compound  symmetry  system  method  remark  result
single Sc atom on freestanding GaSe monolayer with one Se vacancy in the top Se layer  -  activated state for permeation through the membrane  r2SCAN+rVV10  -  z coordinate relative to the sheet's mid-plane -0.40 Å; Bader effective charge of Sc, positive for electron loss 1.59 e; m_Hirshfeld(Sc) 0.23 μB; net spin moment 1 μB; minimum Sc–Se distance 2.64 Å; minimum Sc–Ga distance 2.65 Å
Pd  Fm-3m  fluorine interstitial defect (F_i), lowest-energy site, F coordinated by 4 Pd  r2SCAN  run without spin, though r2SCAN would give the crystal moments  QTAIM atomic charge q(F) -0.63 e; fluorine atomic volume V from Bader partitioning 8.1 Å³
gas-phase dissociative electron attachment e⁻ + Zr(NCO)(NMe2)3 → Zr(NCO)(NMe2)2 + NMe2⁻  -  -  PBE0-D3(BJ)//ωB97X-D3(BJ)  not checked against measurements  reaction threshold energy from thermochemistry at 0 K 3.31 eV
the gas-phase protolysis SiCl(CH3)3 + HBr → SiBrCl(CH3)2 + CH4  -  -  r2SCAN-D4//ωB97X-D3(BJ)  -  ΔH_rxn at 298 K -97.2 kJ mol⁻¹
O vacancy near the SiO2 interface on the polar faces of 4H-SiC (model 3)  -  0.8 Å from interface 1 on the amorphous SiO2 side, Si-face (0001) 4H-SiC/SiO2 interface  r2SCAN  one site in one model; one charge is only metastable; the carrier is trapped on other atoms nearby; the same calculation in HSE06 missed its lab check  Fermi level above the 4H-SiC VBM at which charge states 0 and -1 have equal formation energy 2.99 eV
the fourth transition state in the aqueous cleavage of the Si-Si bond of SiHF2-SiH3 (a cluster model of silicon) by HF2⁻ with NH4⁺  -  3 further explicit waters, etchant at 1 mol/L, its parts already together, associative path; at this point: 2 H transfers  B3LYP-D4/C-PCM  -  length of the Si–Si bond to the leaving group 5.332 Å; magnitude of the imaginary vibrational frequency 716 cm⁻¹
Ni2Al3  P-3m1  rhenium diffusing by the vacancy mechanism, replacing nickel, with a nickel-site vacancy as its partner  RPBE on r2SCAN geometries  not checked against measurements; activation energies built on it missed their lab check  E_m in the (001) plane 2.43 eV; upper bound on the migration barrier for three-dimensional diffusion 2.43 eV; E_saddle,max (solute hops) − E_min (solute–vacancy pair) 2.43 eV
Mo(110) with half a monolayer of O adsorbed at three-fold hollows in a (2×1) pattern  -  Cl atom (bonded to Mo, and to 2 Mo of the surface) of intact adsorbed MoOCl4, at a coverage of 0.89/nm²  r2SCAN+rVV10  partly dissociated, with a bond stretched by over 18%; at best metastable, as a reacted form is lower  bond length d(Cl-Mo) 2.76 Å; shortest Cl–Mo bond length to the surface 2.50 Å; maximum bond length r_max(Cl–Mo_surf) 2.57 Å; height h above the top non-H atom of the adsorbate-free slab 1.0 Å
the reaction (CH3)2NNH2* → CH3N(CH2)NH2* + H* on Ru(0001) precovered with 5.9 CH3 per nm²  -  1.02 nm² cell  r2SCAN+rVV10//rev-vdW-DF2  the same calculation in rev-vdW-DF2 missed its lab check on clean surfaces' barriers  E_TS − E_IS, with the adsorbed reactant as initial state 0.39 eV; transition-state destabilization relative to the clean surface, both energies referenced to the gas (positive = less stable) 0.88 eV
RuAl  Pm-3m  in tension along [210], other stresses relaxed  r2SCAN  -  d(Ru–Ru) (most elongated Ru–Ru bond, tensile strain ε = 12.5%) 3.312 Å; d(Ru–Ru) (most elongated Ru–Ru bond, tensile strain ε = 15%) 3.381 Å
pristine (-111) facet of m-HfO2  -  one impact of a neutral 50 eV Kr atom, normal impact, in-plane distance from the aim point 0.80 Å for O (depth 1.2 Å) and 1.59 Å for Hf (depth 1.2 Å), sample at 0 K, depths referenced to the topmost host atom, negative outward  r2SCAN molecular dynamics  one trajectory, not a mean  projectile depth after 1.2 fs -3.02 Å; projectile depth after 7.3 fs -2.37 Å; projectile depth after 13.3 fs -1.72 Å; projectile depth after 19.4 fs -1.07 Å; projectile depth after 25.7 fs -0.43 Å; projectile depth after 33 fs 0.21 Å
vacant Ga site near the interface of pseudomorphic Al0.5Ga0.5N on GaN(0001)  -  GaN (000-1) N-face against Al0.5Ga0.5N, interface 2, 6.0 Å into Al0.5Ga0.5N, site bonded to 4 N  HSE06  one site in one model; one charge is only metastable; the defect moves or rebonds away from this site; not converged with the cell's size; this method missed its lab check  reorganisation energy released in charge state +3 after vertical charge transition from +4 0.77 eV; ΔQ between the relaxed geometries of charge states +4 and +3 1.8 amu^½ Å